We ran HSE06 on r2SCAN geometries on an O atom (bonded to 3 In and 1 Zn; 3.58 Å from the defect) at an O vacancy holding one H (charge +1; as H on metal; the missing O was bonded to 3 In; nearest metals In at 1.8 Å, In at 2.1 Å, In at 3.5 Å, In at 3.6 Å and In at 3.6 Å) in a-InZnO (In:Zn = 2:1) (remark: such values missed their lab check; a learned potential made the glass; includes a lasting rearrangement of the glass) and found that its quadrupole coupling C_Q of ¹⁷O is 5.17 MHz.
We ran LAK on r2SCAN geometries on an O atom (bonded to 4 Zn; 3.44 Å from the defect) at interstitial H (charge +1; as a hydroxyl; nearest metals Zn at 2.2 Å, Zn at 2.3 Å, In at 2.7 Å, In at 2.8 Å and Zn at 2.9 Å) in a-InZnO (In:Zn = 1:3) (remark: such values missed their lab check; a learned potential made the glass) and found that its quadrupole coupling C_Q of ¹⁷O is 1.96 MHz.
We ran HSE06 on r2SCAN geometries on an O atom (bonded to 2 In and 1 Ga; to 2 In, 1 Ga and 1 Zn without the defect; 2.46 Å from the defect) at an O vacancy holding one H (charge +1; as H on metal; the missing O was bonded to 2 In, 1 Ga and 1 Zn; nearest metals In at 2.1 Å, Zn at 2.2 Å, Ga at 2.2 Å, In at 2.8 Å and Ga at 3.3 Å) in amorphous InGaZnO₄ cooled from the melt at 3 K/ps (remark: such values missed their lab check; a learned potential made the glass; includes a lasting rearrangement of the glass) and found that its quadrupole coupling C_Q of ¹⁷O is -3.39 MHz.
When an O atom (bonded to 1 Ga and 2 Zn; to 1 Ga and 3 Zn without the defect; 1.42 Å from the defect) at an O vacancy (charge +2; the missing O was bonded to 1 Ga and 3 Zn; nearest metals Ga at 2.1 Å, Zn at 2.4 Å, Zn at 2.4 Å, Zn at 2.6 Å and Zn at 2.9 Å) in a-InGaZnO (In:Ga:Zn = 1:3:6) is calculated with HSE06 on r2SCAN geometries (remark: such values missed their lab check; a learned potential made the glass; includes a lasting rearrangement of the glass), the quadrupole coupling C_Q of ¹⁷O is 4.82 MHz.
We ran HSE06 on r2SCAN geometries on an O atom (neighbours Ga at 1.80 Å (which has 4 O), Zn at 1.91 Å (4 O), In at 2.19 Å (5 O); 2.47 Å from the defect) at interstitial H (charge -1; as H on metal; nearest metals In at 1.8 Å, Zn at 2.0 Å, In at 2.8 Å, In at 2.9 Å and Ga at 2.9 Å) in a-InGaZnO (In:Ga:Zn = 2:1:1) (remark: such values missed their lab check; a learned potential made the glass; usually not the lowest form at this charge) and found that its quadrupole coupling C_Q of ¹⁷O is 4.34 MHz and its field-gradient asymmetry η is 0.35.
When an O atom (bonded to 1 In, 1 Ga and 2 Zn; to 2 In and 2 Zn without the defect; 2.79 Å from the defect) at an O vacancy (charge +2; the missing O was bonded to 1 In and 2 Zn; nearest metals Zn at 2.2 Å, Zn at 2.3 Å, In at 2.4 Å, Zn at 3.1 Å and In at 3.1 Å) in a-InGaZnO (In:Ga:Zn = 2:1:3) is calculated with LAK on r2SCAN geometries (remark: such values missed their lab check; a learned potential made the glass), the quadrupole coupling C_Q of ¹⁷O is -2.56 MHz.
We ran HSE06 on r2SCAN geometries on an O atom (bonded to 3 In; 3.88 Å from the defect) at an O vacancy holding two H (charge +2; as one H on metal and a hydroxyl; the missing O was bonded to 2 In, 1 Ga and 1 Zn; nearest metals In at 1.6 Å, Ga at 2.4 Å, In at 2.5 Å, Zn at 2.8 Å and In at 3.7 Å) in amorphous In-Ga-Zn oxide (In:Ga:Zn = 4:1:1) (remark: such values missed their lab check; a learned potential made the glass) and found that its quadrupole coupling C_Q of ¹⁷O is 4.19 MHz.
We ran DFT-r2SCAN on an O atom (bonded to 3 In and 1 Ga; 3.78 Å from the defect) at an O vacancy holding one H (charge -1; as H on metal; the missing O was bonded to 2 In and 1 Zn; nearest metals In at 1.6 Å, In at 2.1 Å, In at 2.2 Å, Zn at 2.6 Å and Zn at 3.1 Å) in amorphous In-Ga-Zn oxide (In:Ga:Zn = 3:1:1) (remark: such values missed their lab check; a learned potential made the glass; it may ionize in a larger cell; metals trap two of the electrons, and in HSE06 such forms are almost never as stable as charge +1; the sign means little, as η is near 1) and found that its quadrupole coupling C_Q of ¹⁷O is -2.57 MHz and its field-gradient asymmetry η is 0.99.
We ran HSE06 on r2SCAN geometries on an O atom (bonded to 3 In and 1 Ga; to 4 In without the defect; 3.58 Å from the defect) at interstitial H (charge +1; as a hydroxyl; nearest metals Ga at 2.5 Å, Ga at 2.6 Å, In at 2.7 Å, In at 2.8 Å and In at 2.9 Å) in a-InGaO (In:Ga = 2:1) (remark: such values missed their lab check; a learned potential made the glass) and found that its quadrupole coupling C_Q of ¹⁷O is -2.25 MHz.
When an O atom (bonded to 4 Zn; 3.00 Å from the defect) at interstitial H (charge -1; as a hydroxyl; nearest metals Zn at 2.4 Å, Zn at 2.4 Å, Zn at 2.5 Å, In at 2.8 Å and In at 2.9 Å) in a-InGaZnO (In:Ga:Zn = 3:1:2) is calculated with LAK on r2SCAN geometries (remark: such values missed their lab check; a learned potential made the glass; metals trap two of the electrons, and in HSE06 such forms are almost never as stable as charge +1), the quadrupole coupling C_Q of ¹⁷O is -1.41 MHz.
When an O atom (bonded to 1 In and 2 Ga at 1.90 to 2.10 Å) in a-InGaZnO (In:Ga:Zn = 2:3:1) (defect-free, melt-quenched sample 2) is calculated with LAK on r2SCAN geometries (remark: such values missed their lab check; a learned potential made the glass), the quadrupole coupling C_Q of ¹⁷O is 3.48 MHz.
We ran HSE06 on r2SCAN geometries on an O atom (bonded to 1 In and 3 Zn; 3.59 Å from the defect) at interstitial H (charge -1; as a hydroxyl; nearest metals Ga at 2.4 Å, Ga at 2.5 Å, In at 2.6 Å, Zn at 3.0 Å and In at 3.1 Å) in a-InGaZnO (In:Ga:Zn = 5:1:3) (remark: such values missed their lab check; a learned potential made the glass; it may ionize in a larger cell; metals trap two of the electrons, and in HSE06 such forms are almost never as stable as charge +1; includes a lasting rearrangement of the glass) and found that its quadrupole coupling C_Q of ¹⁷O is 2.44 MHz.
We ran HSE06 on r2SCAN geometries on an O atom (bonded to 3 Ga; 3.02 Å from the defect) at an O vacancy (charge 0; the missing O was bonded to 3 Ga; nearest metals Ga at 1.5 Å, Ga at 1.6 Å, Ga at 2.2 Å, Ga at 3.4 Å and Ga at 3.7 Å) in amorphous Ga-Zn oxide (Ga:Zn = 5:1) (remark: such values missed their lab check; a learned potential made the glass) and found that its quadrupole coupling C_Q of ¹⁷O is 5.00 MHz.
We ran DFT-r2SCAN on an O atom (bonded to 2 In and 1 Ga; 2.67 Å from the defect) at an O vacancy (charge +2; the missing O was bonded to 2 In, 1 Ga and 1 Zn; nearest metals Zn at 1.9 Å, Ga at 2.0 Å, In at 2.4 Å, In at 2.6 Å and Ga at 3.3 Å) in a-InGaZnO (In:Ga:Zn = 2:1:2) (remark: such values missed their lab check; a learned potential made the glass) and found that its quadrupole coupling C_Q of ¹⁷O is 6.87 MHz and its field-gradient asymmetry η is 0.24.
We ran LAK on r2SCAN geometries on an O atom (neighbours Ga at 1.84 Å (which has 4 O), Ga at 1.85 Å (4 O), In at 2.39 Å (4 O); 3.16 Å from the defect) at an O vacancy holding one H (charge -1; as H on metal; the missing O was bonded to 3 In; nearest metals In at 1.6 Å, In at 2.1 Å, Ga at 3.1 Å, In at 3.5 Å and In at 3.6 Å) in a-InGaO (In:Ga = 1:1) (remark: such values missed their lab check; a learned potential made the glass; it may ionize in a larger cell; metals trap two of the electrons, and in HSE06 such forms are almost never as stable as charge +1) and found that its quadrupole coupling C_Q of ¹⁷O is 4.84 MHz and its field-gradient asymmetry η is 0.30.
We ran DFT-r2SCAN on an O atom (bonded to 3 In; 3.79 Å from the defect) at interstitial H (charge -1; as a hydroxyl; nearest metals In at 2.9 Å, In at 2.9 Å, In at 2.9 Å, In at 3.0 Å and In at 3.0 Å) in non-crystalline In₂O₃ (remark: such values missed their lab check; a learned potential made the glass; it may ionize in a larger cell; metals trap two of the electrons, and in HSE06 such forms are almost never as stable as charge +1; includes a lasting rearrangement of the glass) and found that its quadrupole coupling C_Q of ¹⁷O is -4.79 MHz and its field-gradient asymmetry η is 0.89.
When an O atom (bonded to 1 In and 2 Ga at 1.83 to 2.18 Å) in a-InGaO (In:Ga = 1:5) (defect-free, melt-quenched sample 1) is calculated with HSE06 on r2SCAN geometries (remark: such values missed their lab check; a learned potential made the glass), the quadrupole coupling C_Q of ¹⁷O is 3.94 MHz.
We ran DFT-r2SCAN on an O atom (bonded to 2 In and 2 Zn; 3.19 Å from the defect) at an O vacancy (charge +2; the missing O was bonded to 2 In and 1 Ga; nearest metals In at 2.3 Å, In at 2.3 Å, Ga at 2.4 Å, Zn at 2.6 Å and Zn at 3.4 Å) in a-InGaZnO (In:Ga:Zn = 4:2:3) (remark: such values missed their lab check; a learned potential made the glass) and found that its quadrupole coupling C_Q of ¹⁷O is -2.05 MHz and its field-gradient asymmetry η is 0.77.
When an O atom (bonded to 1 Ga and 2 Zn at 1.85 to 1.90 Å) in a-InGaZnO (In:Ga:Zn = 1:1:4) (defect-free, melt-quenched sample 3) is calculated with LAK on r2SCAN geometries (remark: such values missed their lab check; a learned potential made the glass), the quadrupole coupling C_Q of ¹⁷O is 3.54 MHz.
When an O atom (bonded to 2 In, 1 Ga and 1 Zn at 1.87 to 2.33 Å) in a-InGaZnO (In:Ga:Zn = 2:2:1) (defect-free, melt-quenched sample 4) is calculated with LAK on r2SCAN geometries (remark: such values missed their lab check; a learned potential made the glass), the quadrupole coupling C_Q of ¹⁷O is -2.44 MHz.
When an O atom (bonded to 2 In and 1 Zn at 2.07 to 2.27 Å) in amorphous In-Zn oxide (In:Zn = 1:1) (defect-free, quenched sample 3) is calculated with r2SCAN with semicore states (remark: such values missed their lab check; a learned potential made the glass; the sign means little, as η is near 1), the quadrupole coupling C_Q of ¹⁷O is -3.66 MHz.
When an O atom (bonded to 3 In and 1 Ga; 2.74 Å from the defect) at interstitial H (charge +1; as a hydroxyl; nearest metals Ga at 2.4 Å, In at 2.6 Å, Zn at 2.6 Å, Ga at 2.8 Å and In at 3.1 Å) in a-InGaZnO (In:Ga:Zn = 3:2:1) is calculated with DFT-r2SCAN (remark: such values missed their lab check; a learned potential made the glass), the quadrupole coupling C_Q of ¹⁷O is -2.45 MHz and the field-gradient asymmetry η is 0.23.
We ran HSE06 on r2SCAN geometries on an O atom (bonded to 1 In and 2 Ga; 3.12 Å from the defect) at an O vacancy holding one H (charge +1; as H on metal; the missing O was bonded to 3 Ga; nearest metals Ga at 1.8 Å, Ga at 2.3 Å, Ga at 2.8 Å, Ga at 3.0 Å and Ga at 3.1 Å) in a-InGaZnO (In:Ga:Zn = 1:4:1) (remark: such values missed their lab check; a learned potential made the glass) and found that its quadrupole coupling C_Q of ¹⁷O is 5.50 MHz.
We ran HSE06 on r2SCAN geometries on an O atom (bonded to 2 Ga and 1 Zn; 2.84 Å from the defect) at an O vacancy (charge 0; the missing O was bonded to 1 In, 2 Ga and 1 Zn; nearest metals In at 1.4 Å, Ga at 1.8 Å, Zn at 2.5 Å, Ga at 2.5 Å and Ga at 3.5 Å) in a-InGaZnO (In:Ga:Zn = 1:2:1) (remark: such values missed their lab check; a learned potential made the glass) and found that its quadrupole coupling C_Q of ¹⁷O is 5.51 MHz.
We ran LAK on r2SCAN geometries on an O atom (bonded to 1 In and 2 Ga; 2.85 Å from the defect) at an O vacancy (charge +2; the missing O was bonded to 1 In and 2 Ga; nearest metals In at 1.9 Å, Ga at 2.0 Å, Ga at 2.1 Å, In at 3.3 Å and In at 3.4 Å) in amorphous In-Ga oxide (In:Ga = 1:2) (remark: such values missed their lab check; a learned potential made the glass; includes a lasting rearrangement of the glass) and found that its quadrupole coupling C_Q of ¹⁷O is 5.41 MHz.
When an O atom (bonded to 1 In, 1 Ga and 2 Zn at 1.89 to 2.15 Å) in a-InGaZnO (In:Ga:Zn = 1:1:2) (defect-free, melt-quenched sample 2) is calculated with HSE06 on r2SCAN geometries (remark: such values missed their lab check; a learned potential made the glass), the quadrupole coupling C_Q of ¹⁷O is 2.52 MHz.
We ran LAK on r2SCAN geometries on an O atom (bonded to 2 In and 1 Ga at 1.80 to 2.34 Å) in a-InGaO (In:Ga = 3:1) (defect-free, melt-quenched sample 3) (remark: such values missed their lab check; a learned potential made the glass) and found that its quadrupole coupling C_Q of ¹⁷O is 5.54 MHz.
When an O atom (bonded to 3 Ga and 1 Zn at 1.81 to 2.32 Å) in a-GaZnO (Ga:Zn = 1:1) (defect-free, melt-quenched sample 1) is calculated with HSE06 on r2SCAN geometries (remark: such values missed their lab check; a learned potential made the glass), the quadrupole coupling C_Q of ¹⁷O is -3.27 MHz.
When an O atom (bonded to 4 In; 3.49 Å from the defect) at an O vacancy (charge 0; the missing O was bonded to 3 In; nearest metals In at 1.5 Å, In at 1.9 Å, In at 2.6 Å, In at 3.0 Å and In at 3.5 Å) in amorphous In-Ga-Zn oxide (In:Ga:Zn = 10:1:1) is calculated with HSE06 on r2SCAN geometries (remark: such values missed their lab check; a learned potential made the glass), the quadrupole coupling C_Q of ¹⁷O is 2.42 MHz.
When an O atom (bonded to 3 Ga; 2.46 Å from the defect) at interstitial H (charge -1; as H on metal; nearest metals Ga at 1.6 Å, Ga at 2.5 Å, Ga at 2.6 Å, Ga at 2.8 Å and Ga at 3.7 Å) in amorphous Ga2O3 is calculated with HSE06 on r2SCAN geometries (remark: such values missed their lab check; a learned potential made the glass; usually not the lowest form at this charge; includes a lasting rearrangement of the glass), the quadrupole coupling C_Q of ¹⁷O is 5.25 MHz.
When an O atom (bonded to 1 Ga and 2 Zn at 1.81 to 1.96 Å) in a-GaZnO (Ga:Zn = 1:5) (defect-free, melt-quenched sample 2) is calculated with HSE06 on r2SCAN geometries (remark: such values missed their lab check; a learned potential made the glass), the quadrupole coupling C_Q of ¹⁷O is 5.09 MHz.
We ran DFT-r2SCAN on an O atom (bonded to 1 In and 3 Zn; 2.99 Å from the defect) at an O vacancy (charge 0; the missing O was bonded to 2 In and 2 Zn; nearest metals Zn at 2.1 Å, In at 2.3 Å, Zn at 2.3 Å, In at 2.5 Å and Zn at 2.9 Å) in a-InGaZnO (In:Ga:Zn = 5:1:6) (remark: such values missed their lab check; a learned potential made the glass; it may ionize in a larger cell; the sign means little, as η is near 1) and found that its quadrupole coupling C_Q of ¹⁷O is -2.39 MHz and its field-gradient asymmetry η is 0.93.